DFT results

| crystal | symmetry | case | method | result |
|---|---|---|---|---|
| cubic LiCu3ZrTe4 | P-43m, No. 215 | +1.2% shear strain between [001] and [110] | PET-OMat-S (machine-learned potential) | energy relative to the unstrained cell 0.131 meV/atom; shear stress 0.132 GPa |
| Cd2Hg2STe3 | P3m1 | +1% biaxial strain in the (0001) plane, other dimensions held | Stillinger-Weber (force field) | energy relative to the unstrained cell 2.167 meV/atom; mean in-plane stress, positive in tension 1.085 GPa |
| B-ditantalum pentoxide | - | -4.5% uniaxial strain along [100] | PBEsol | energy relative to the unstrained cell 20.63 meV/atom; uniaxial stress, positive in tension -11.96 GPa |
| rhombohedral Sn2Ge5Te7 | R-3m, No. 166 | +1% uniaxial strain along [0001] | PBEsol | energy relative to the unstrained cell 0.502 meV/atom; uniaxial stress, positive in tension 0.580 GPa |
| hexagonal strontium nickelate | P63mc, No. 186 | -2.25% biaxial strain in the (11-20) plane, other dimensions held | r²SCAN | energy relative to the unstrained cell 9.455 meV/atom; mean in-plane stress, positive in tension -5.710 GPa |
| W6Cu7 | R-3m | +2% uniaxial strain along [1-100] | EAM (force field) | energy relative to the unstrained cell 4.520 meV/atom; uniaxial stress, positive in tension 5.250 GPa |
| Ag2GeSiTe4 | Fmm2 | -1% uniaxial strain along [001] | PET-OMat-S (machine-learned potential) | energy relative to the unstrained cell 0.182 meV/atom; uniaxial stress, positive in tension -0.184 GPa |
| HfGe2 | Cmcm | +2% uniaxial strain along [001] | CHGNet 0.3.0 (machine-learned potential) | energy relative to the unstrained cell 1.365 meV/atom; uniaxial stress, positive in tension 1.003 GPa |